amorphous SiO2 slab bearing 4.1 OH per square nanometer of surface, band of the C-C stretch of CH bonded to two C and Hf (one mode per cell) at the reacting site before the step O-H* + (O)2Hf(C5H5)(NMe2)* → (O)3Hf(C5H5)* + HNMe2 (earlier: HfCp(NMe2)3 binds at O-H and loses NMe2 as HNMe2, then the grafted group loses NMe2 as HNMe2 to another O-H), simulation cell of 1.5 nm² by DFT-PBEsol (remark: such values missed their lab check in r2SCAN+rVV10; one small patch, and a learned potential made the glass) -> harmonic frequency 1133 cm⁻¹